DFT results

According to r2SCAN meta-GGA, a neutral Co vacancy in CrCo3Si4 [No. 146] (32-atom cell) has a density of states within about 0.4 eV of the Fermi level of 0.455 states/eV per atom, a spin polarisation near the Fermi level of -27.54 % and a largest spin moment on one atom of 1.720 μB.
According to DFT (PBEsol), a Ta dopant on a Mo site (next to 8 Mo) in Mo3Re [No. 123] (16.7% Ta) has a density of states within about 0.4 eV of the Fermi level of 0.713 states/eV per atom.
At the DFT (PBE) level, MnCoSn2O6 [R3] (remark: not the ground state; doubtful) shows a density of states within about 0.4 eV of the Fermi level of 0.337 states/eV per atom and a spin polarisation near the Fermi level of -12.24 %.
At the DFT-LDA level, HfZrCO [No. 160] shows a density of states within about 0.4 eV of the Fermi level of 0.289 states/eV per atom.
At the DFT (PBE) level, As substituting for Si (5-fold site) in CaIn2Si2 [P2] (1 in 12) shows a density of states within about 0.4 eV of the Fermi level of 0.196 states/eV per atom.
According to r2SCAN meta-GGA, Ti3CrN4 [No. 123] has a density of states within about 0.4 eV of the Fermi level of 0.415 states/eV per atom and a largest spin moment on one atom of 2.672 μB.
According to DFT (PBE), Al3In [No. 139] has a density of states within about 0.4 eV of the Fermi level of 0.420 states/eV per atom.
According to DFT (PBE), Ta2Nb3N5 [No. 187] has a density of states within about 0.4 eV of the Fermi level of 0.101 states/eV per atom.
According to WC, hexagonal HfB2 has a density of states within about 0.4 eV of the Fermi level of 0.089 states/eV per atom.
At the GFN1-xTB (tight binding) level, a Sb dopant on a Si site (site 4 of 4) in SnSi4Ge5 [No. 8] (1 in 12) shows a density of states within about 0.4 eV of the Fermi level of 0.152 states/eV per atom.
At the RPBE level, a neutral Ge antisite on the Si site (site 1 of 2) in CaMgGe2Si2 [No. 160] (24-atom cell) shows a density of states within about 0.4 eV of the Fermi level of 0.203 states/eV per atom.
At the DFT (PBE) level, YAg2Au2In [No. 44] shows a density of states within about 0.4 eV of the Fermi level of 0.168 states/eV per atom.
At the revPBE level, BiSb3 [Fm-3m] (remark: doubtful) shows a density of states within about 0.4 eV of the Fermi level of 0.621 states/eV per atom.
According to DFT (PBE), a W dopant on a Ti site in Ta3TiC4 [No. 221] (12.5% W) has a density of states within about 0.4 eV of the Fermi level of 0.293 states/eV per atom.
According to WC, CsCl-type LiAg (remark: doubtful) has a density of states within about 0.4 eV of the Fermi level of 0.260 states/eV per atom.
According to PBE+D3(BJ), NbWSe2Te2 [P-6m2] (remark: doubtful) has a density of states within about 0.4 eV of the Fermi level of 0.488 states/eV per atom.